Computed values

Crystal; Symmetry; System; Functional; Remark; Result
SiH4 on Si-terminated TaSi2(10-12) with 7.9 preadsorbed CH3O per nm²; -; 1.53 nm² cell; optB88-vdW//rev-vdW-DF2; "the same calculation in rev-vdW-DF2 missed its lab check on clean surfaces; the surface itself rearranges; the layer rearranges into a lower form than its reference; an adsorbed state may be short-lived; it may split as it lands; the layer has a lower arrangement that the search missed; the search may have missed a lower arrangement of the layer; may include a further rebuilding of the surface; the clean surface was searched harder than the layer; it binds differently on the clean surface"; change in adsorption energy from the clean surface (positive if weaker) 0.37 eV
amorphous Ga-Zn oxide (Ga:Zn = 1:1); -; "O atom (neighbours Ga at 1.80 Å (which has 4 O), Zn at 1.88 Å (3 O), Zn at 1.93 Å (4 O); 2.96 Å from the defect) at an O vacancy holding one H (charge +1; as H on metal; the missing O was bonded to 2 Ga and 1 Zn; nearest metals Zn at 1.9 Å, Ga at 2.0 Å, Ga at 3.1 Å, Zn at 3.3 Å and Zn at 3.5 Å)"; HSE06 ΔSCF on r2SCAN geometries; "not checked against measurements; a learned potential made the glass; without the cell's charged background, about 0.2 eV higher per unit of positive charge"; core-level O 1s binding-energy shift (relative to its element's mean in the defect-free film) 0.20 eV
HfO2(001) (monoclinic, hydroxylated, 7.6 bridging OH/nm²); -; "band of the Hf-O stretch of O bonded to Hf and Mo (mixed with the antisymmetric Hf-O stretch of OH bonded to two Hf; one mode per cell) at the reacting site after the step O-H* + MoO2Cl2 → O-MoO2Cl* + HCl, 1.1 nm² cell"; r2SCAN+rVV10; "such values missed their lab check in r2SCAN+rVV10; the product may have lower forms; less sure, as it couples to atoms that were held"; "harmonic wavenumber 420 cm-1; harmonic wavenumber with D in place of H 412 cm-1"
Si(OEt)4 adsorbed on a free monolayer of WSe2; -; coverage 0.66 per nm², intact; rev-vdW-DF2//r2SCAN+rVV10; not checked against measurements; adsorption energy (negative if bound) -0.65 eV
gas-phase abstraction Mo((CH3)3CN)2Cl2 + H → Mo((CH3)3CN)2Cl + HCl; -; -; ωB97X-D3(BJ); -; "activation entropy at 298 K and 1 bar (from separated reactants, doublet path) -96.7 J/(mol K); zero-point contribution to the activation enthalpy (from separated reactants, doublet path) 11.8 kJ/mol"
adsorbed SiH2Cl on the mixed Ru/Si-terminated (110) surface of CsCl-type RuSi with a precoverage of 14.4 Si atoms per nm²; -; 0.97 nm² cell; RPBE//rev-vdW-DF2; "the same calculation in rev-vdW-DF2 missed its lab check on clean surfaces; the surface itself rearranges"; "formation energy (against SiH4(g), HCl(g) and H2(g)) -0.72 eV; change in adsorption energy from the clean surface (positive if weaker) 0.80 eV"
a-In-Zn-O (cation ratio In:Zn = 1:3); -; "In atom (with a share of the trapped electrons; neighbours O at 2.14, 2.20, 2.21 and 2.38 Å; nearest metal Zn at 2.81 Å; 1.89 Å from the defect) at an O vacancy with one H 2.2 Å away (charge -1; as H on metal; the missing O was bonded to 1 In and 3 Zn; the metals nearest to the vacant site are Zn at 1.6 Å, In at 1.9 Å, Zn at 2.1 Å, Zn at 2.2 Å and Zn at 3.2 Å)"; r2SCAN ΔSCF; "not checked against measurements; a learned potential made the glass; the structure isn't a minimum in HSE06; it may ionize in a larger cell; metals trap two of the electrons, and in HSE06 such forms are almost never as stable as charge +1; without the cell's charged background, about 0.2 eV higher per unit of positive charge"; core-level In 3d binding-energy shift (relative to its element's mean in the defect-free film) -0.50 eV
HF attack on a WO2(OH)-OWO2OH cluster representing WO3 with W–O bond rupture in aqueous medium; -; 6 further explicit waters, etchant at 1 mol/L, a path on which the metal first binds the new group; PBE0-D3(BJ)/SMD//B3LYP-D4; "this method missed its lab check; includes the metal's uptake of water; the metal may hold too few waters; forms with a further bridge, which can be much lower, were left out"; "Gibbs energy of the reactant complex relative to the separated reactants (25 °C) -38.2 kJ/mol; Gibbs energy of the first transition state relative to the separated reactants (W-F forms and H transfer, 25 °C) -19.8 kJ/mol; Gibbs energy of the first intermediate relative to the separated reactants (with the bond whole and a new group other than water on the metal, 25 °C) -64.4 kJ/mol; Gibbs energy of the second transition state relative to the separated reactants (H transfer, 25 °C) -25.2 kJ/mol; Gibbs energy of the second intermediate relative to the separated reactants (with the bond whole and a new group other than water on the metal, 25 °C) -38.6 kJ/mol; Gibbs energy of the third transition state relative to the separated reactants (W-O breaks, 25 °C) -12.2 kJ/mol"
CaF2; Fm-3m; Li migration by the vacancy mechanism, path: the lowest for long-range travel, on Ca's site, paired with a vacancy of Ca, charge -3; r2SCAN; "the pair may not be bound; a rival form or path lies close; it may have changed its form; not checked against measurements"; migration barrier at -2% biaxial strain in the (001) plane in the most favourable orientation 1.596 eV
the reaction cyclo[CCH2CHCHCCHCHCH]* + O* → cyclo[CCHCHCHCCHCHCH]* + OH* on Rh(100); -; -; r2SCAN+rVV10//rev-vdW-DF2; not checked against measurements; reaction energy (each species adsorbed separately) -0.18 eV
amorphous Ga2O3; -; O atom (bonded to 3 Ga at 1.84 to 1.94 Å), defect-free, quenched sample 6; r2SCAN; "such values missed their lab check; a learned potential made the glass"; "quadrupole coupling C_Q of ¹⁷O 3.64 MHz; field-gradient asymmetry η 0.39"
gaseous RhCp(CO)(SMe2); -; name: carbonyl(cyclopentadienyl)(dimethyl sulfide)rhodium; G0W0@ωB97X-D3(BJ)//ωB97X-D3(BJ); not checked against measurements; "binding energy of occupied level 1 (counted from the highest, with levels of like energy grouped) 6.6 eV; binding energy of occupied level 2 (counted from the highest, with levels of like energy grouped) 7.4 eV; binding energy of occupied level 3 (counted from the highest, with levels of like energy grouped) 8.2 eV; binding energy of occupied level 4 (counted from the highest, with levels of like energy grouped) 8.7 eV; binding energy of occupied level 5 (counted from the highest, with levels of like energy grouped) 8.9 eV; binding energy of occupied level 6 (counted from the highest, with levels of like energy grouped) 9.8 eV"
gas-phase dissociation TeMe(NEt2) → TeMe + NEt2; -; -; CCSD(T)//ωB97X-D3(BJ); not checked against measurements; bond dissociation energy at 0 K 1.72 eV
aqueous-phase oxidation of SiH2(SiH3)-SiH3 (a model cluster for silicon) by HO2⁻ at the Si-Si bond; -; 1 further explicit water, etchant at 1 mol/L, an alternative to the lowest path found, multistep oxidation; r2SCAN-D4/SMD//B3LYP-D4; "this method missed its lab check; with so few waters the barrier may be far off"; Gibbs energy barrier at 25 °C (largest rise from the reactants or any minimum reached first) 24.1 kJ/mol
gas-phase ion-pair formation e⁻ + WCl5(NHtBu) → WCl4(NHtBu)⁺ + Cl⁻ + e⁻; -; -; ωB97M-V//ωB97X-D3(BJ); not checked against measurements; thermochemical threshold energy at 0 K 6.25 eV
hydroxylated h-La2O3(0001) with 10.0 OH nm⁻²; -; "Zr atom (in C7H11NZr; bonded to N and 5 C, and to 3 O of the surface) of the adsorbed product of the step O-H* + O-Zr(C5H5)(NMe2)2* → (O)2Zr(C5H5)(NMe2)* + HNMe2 (earlier: ZrCp(NMe2)3 binds at O-H and loses NMe2 as HNMe2), coverage 0.83 per nm²"; r2SCAN on r2SCAN+rVV10 geometries; "one of several forms of this termination; the surface is metastable, as it has a lower form; the product may have lower forms; a little less sure, as it converged slowly"; "Bader charge of Zr (with the core hole, counting its charge) 2.40 e; adsorbate's gain of Bader electrons with the core hole (which overstates the charge transfer) 0.55"
otherwise clean AlAs(110); -; reaction Cl* + H* → HCl(g) (recombinative desorption) at two top atoms that face each other across a trough (Al-Cl and As-H), 1.36 nm² cell; r2SCAN+rVV10; its k-points omit Γ, so the gap may be too wide; "highest occupied level of the slab (before the step, relative to vacuum) -5.89 eV; lowest unoccupied level of the slab (before the step, relative to vacuum) -4.10 eV; highest occupied level of the slab (after the step, with any gaseous product gone, relative to vacuum) -5.81 eV; lowest unoccupied level of the slab (after the step, with any gaseous product gone, relative to vacuum) -3.96 eV"
monolayer boron phosphide on a polar monolayer of CuInP2Se6; -; 2×2 on 1×1 cells, the polar layer strained to fit, the polar layer's dipole away from boron phosphide, which lies on its side without the Cu; optB86b-vdW; not checked against measurements; "valence band offset (boron phosphide's edge minus the polar layer's) 0.386 eV; valence band edge of boron phosphide relative to the vacuum below the polar layer -5.107 eV; conduction band offset (boron phosphide's edge minus the polar layer's) 0.432 eV; conduction band edge of boron phosphide relative to the vacuum below the polar layer -4.169 eV"
amorphous SiO2 with 1.4 free OH per nm²; -; "etch step (*O)SiF3 + HF(g) → *OH + SiF4(g) (HF breaking the last Si-O back bond, with a neighbouring group of the surface as the proton's relay; once the site has reacted with 2 HF), at the Si that starts bonded to F at 1.56, F at 1.57, F at 1.58 and O at 1.59 Å, whose 1.59 Å bond breaks, 1.45 nm² cell"; r2SCAN+rVV10; "one patch of a glass that a learned potential made; one site of one small amorphous model; the surface is metastable, as it has a lower form"; "zero-point correction to the adsorption energy before reaction 0.08 eV; zero-point correction to the reaction energy (from the separated reactants to the separated products) 0.06 eV"
aqueous-phase scission of the aluminum–nitrogen bond in AlF2(H2O)-NHAl(OH)2(H2O) (a molecular model for AlN) by the OH⁻ ion; -; 3 further explicit waters, etchant at 1 mol/L, hydrolysis; ωB97M-V/SMD//B3LYP-D4; "this method missed its lab check; the metal has fewer neighbors than in many solids, so may react far more easily than its film; the metal may hold too few waters; ωB97M-V's barriers on metals are below measured ones; forms with a further bridge, which can be much lower, were left out"; "Gibbs energy barrier at 25 °C (largest rise from the reactants or any minimum reached first) 39.6 kJ/mol; log10 of the Eyring rate per bond in s⁻¹ (25 °C, 1 mol/L of etchant) 5.9"
reaction Al(C2H5)3Cl* + ZrCpCl2* → Zr(C2H5)CpCl2* + Al(C2H5)2Cl* on Al-terminated D023-ZrAl3(110); -; -; rev-vdW-DF2; further bonds break past the saddle; "Al-C distance in the transition state (breaking bond) 2.56 Å; C-Zr distance in the transition state (forming bond) 2.49 Å; magnitude of the transition state's imaginary frequency (rigid slab) 54 cm-1; net Bader charge on the adsorbate in the transition state -1.14 e; zero-point correction to the forward barrier 0.03 eV"
solid Pd(C11H5F6N2)(hfac) (C11H5F6N2 has SMILES FC(F)(F)c1cc(C(F)(F)F)c(-c2ccccn2)[n-]1); -; molecular crystal, space group P-1, 8 formula units per primitive cell; PBE0-D4//rev-vdW-DF2; the same calculation in rev-vdW-DF2 missed its lab check on differences between like compounds; "static sublimation energy (no vibrations) 132.4 kJ/mol; sublimation enthalpy at 298 K (estimated as the static energy minus 2RT) 127.5 kJ/mol; D4 dispersion part of the static sublimation energy 147.2 kJ/mol"
the gas-phase protolysis MoHCp(CO)3 + CH3OH → Mo(CH3O)Cp(CO)3 + H2; -; -; r2SCAN-D4//ωB97X-D3(BJ); the same calculation in ωB97M-V missed its lab check on transition metals' reaction enthalpies; reaction enthalpy at 298 K 51.4 kJ/mol
Zn2SnO4 (P4122) with 12.5% Mo substitution for Zn (3.1×10²¹ cm⁻³); -; periodic array of neutral dopants, site beside 6 O, at the undoped r2SCAN lattice, no spin-orbit coupling; HSE06 on r2SCAN geometries; "not checked against measurements; the valence band edge is ill-defined"; "shift on doping of the lowest level into which the valence band edge splits (majority spin) -0.214 eV; spectral weight of the lowest level into which the valence band edge splits (majority spin) 23 %; shift on doping of the second-lowest level into which the valence band edge splits (majority spin) -0.154 eV; spectral weight of the second-lowest level into which the valence band edge splits (majority spin) 24 %; shift on doping of the third-lowest level into which the valence band edge splits (majority spin) 0.023 eV; spectral weight of the third-lowest level into which the valence band edge splits (majority spin) 23 %"